Formula; Space group; Method; Calculated least direct gap [eV]
BaSr2MgBr8; P2/m; r²SCAN+rVV10; 4.48